* Zr4S2Se5Te (P3m1), -1.5% biaxial strain in the (0001) plane: SOGGA density of states within about 0.4 eV of the Fermi level 0.210 states/eV per atom
* BeZn3Se4 (P-43m), +1.5% uniaxial strain along [001]: HSE06 calculated smallest direct gap 2.872 eV, hole mass (harmonic mean over directions) 0.366 m_e, energy relative to the unstrained cell 0.934 meV/atom, uniaxial stress, positive in tension 0.942 GPa
* Cu2MgSiSSe3 (Cm): LDA hole mass (harmonic mean over directions) 0.380 m_e
* Ga8P2As4BiSb (I-42m): r2SCAN formation energy -0.34 eV/atom